Rb$_{2}$HgBr$_{3}$Cl (Cm) by DFT-HSE06 => heat of formation -1.40 eV per atom
LiLaTe$_{2}$ (P-3m1) by DFT-r2SCAN => heat of formation -1.59 eV per atom
Ga$_{7}$NSb$_{6}$ (R3m) by DFT-r2SCAN => heat of formation -0.05 eV per atom
ZrRuZnIn (F-43m) by DFT-HSE06 (remark: doubtful: it includes the strain energy of another functional's geometry) => heat of formation -0.31 eV per atom
Ba$_{8}$Ge$_{2}$AsP (I4/mmm) by PET-MAD-S 1.6 (machine-learned potential) => heat of formation -0.87 eV per atom
Cs$_{2}$Li$_{4}$Br$_{3}$Cl$_{3}$ (I222) by MS0 => heat of formation -1.91 eV per atom
BiSbS$_{2}$Te (Cm) by rVV10 => heat of formation -0.35 eV per atom
Mn2FeCoHfZrSi4 (P2) by DFT-HSE06 (remark: doubtful) => heat of formation -0.53 eV per atom
Al3Si2N3O4 (I-4m2) by r²SCAN+D3(BJ)-ATM (remark: doubtful: it includes the strain energy of another functional's geometry) => heat of formation -1.43 eV per atom
NaAlAsH (P6$_{3}$mc) by DFT-r2SCAN => heat of formation -0.56 eV per atom
CdRh$_{2}$In (Fm-3m) by mBEEF => heat of formation -0.31 eV per atom
Mg$_{2}$AgGaTe$_{4}$ (I-42m) by PET-OMAD-S (machine-learned potential) => heat of formation -0.51 eV per atom